Simulation summary

With r2SCAN+U, we obtain for TiICl2 (C2/m, No. 12) an E_form of -1.58 eV per atom.
Calculations on the niobium vanadium iodide NbVI6 (P2/m, No. 10) with r2SCAN+rVV10 yield an E_form of -0.59 eV per atom.
Calculations on the barium chromium antimonide BaCrSb (P4/nmm, No. 129) with r2SCAN+rVV10 yield an E_form of -0.71 eV per atom.
Calculations on rock-salt AgBr (Fm-3m) with HSEsol yield an E_form of -0.45 eV per atom. Measurements on AgBr (Fm-3m) find a formation enthalpy of -0.5213 eV/atom (rock-salt, 298 K).